intermetallic Y3Ni2PdAl3 in P-62m, hexagonal was studied in r2SCAN, where its L* equals 77, its CIELAB red-green coordinate a* equals 0.00, its color parameter b* equals -3 and its C* equals 3. Mg2ScNb3N6 in C2/m was studied in r2SCAN, where its L* equals 62, its CIELAB red-green coordinate a* equals 16, its color parameter b* equals 7 and its C* equals 17.